Simulation summary

LiAs4O6Br in C2/m, no. 12 by r2SCAN+rVV10 => cell volume per atom 17 Å3/atom
PtMgBa in Pnma, no. 62 by LDA => net spin moment 0.0 μB per atom
Li2TlLuO4 in P21/m by r2SCAN, of the electrons alone => refr. index 2.074, optical anisotropy Δn 0.157
Al2GaY5Si7 in P-6m2, no. 187 by r2SCAN => formation energy ΔE_cp relative to the most competing phases 56 meV per atom, Fermi-level density of states 0.42 per eV per atom
GaNiLi2 in F-43m, no. 216 by r2SCAN => spectral width of the transparent region above the lowest plasmon frequency 0.00 eV, hyperbolic bandwidth 0.00 eV, chroma 9, CIE 1976 lightness (L*) 83, redness (a*) 5, CIELAB yellow-blue coordinate b* 7
Zr7F26 in Ibam by r2SCAN (remark: the magnetic order is undecided) => net spin moment 0.0 μB per atom
NiTi4H5 in Imm2, no. 44 by r2SCAN => highest Γ-point phonon frequency without LO–TO splitting 1412 cm⁻¹, lowest optic-mode frequency ω_opt,min 110 cm⁻¹, vibrational frequency of hydrogen moving in phase with its own copies 1273 cm⁻¹
CaK5Rb2H4 in P4/mmm, no. 123 by r2SCAN => density 1.34 g/cm^3, cohesion energy 1.66 eV atom⁻¹
Rh2BaP2 in I4/mmm, no. 139 by r2SCAN => hyperbolic bandwidth 0.00 eV, chroma 2, CIE 1976 lightness (L*) 66, redness (a*) 2, CIELAB yellow-blue coordinate b* 1, minimum ħω_p over polarizations 3.66 eV
CaPt4Si4 in I422 by PBE => cell volume per atom 18 Å3/atom
TaCa2O4 in Pbca, no. 61 by r2SCAN+rVV10 => density 5.84 g/cm^3, formation energy ΔE_cp relative to the most competing phases 161 meV per atom, cohesion energy 6.58 eV atom⁻¹, Fermi-level density of states 0.26 per eV per atom
zinc phosphorus triselenide in C2/m, no. 12 by a calculation of effective masses (r2SCAN on HSE06+D3's structure, without spin-orbit coupling) => hole effective mass in the lightest direction 0.41 m_e, highest hole effective mass in any crystal direction 2.82 m_e, splitting between the top two valence bands at the VBM 0.66 eV, minimum energy separation to the next conduction band for states near the CBM 0.28 eV, minimum splitting between the top two valence bands near the VBM 0.37 eV, energy separation between the CBM and the opposite-spin conduction band edge 0.00 eV
Mg3ZnO4 in P4/mmm by r2SCAN => density 4.46 g/cm^3, cohesion energy 4.86 eV atom⁻¹
Ag3Na2RbSb2 in R-3m, no. 166 by HSE06 => calculated direct band gap 0.98 eV
β-silver bismuth diselenide by HSE06 => calculated direct band gap 1.39 eV
TiH4As2O9 in Iba2 by r2SCAN => net spin moment 0.0 μB per atom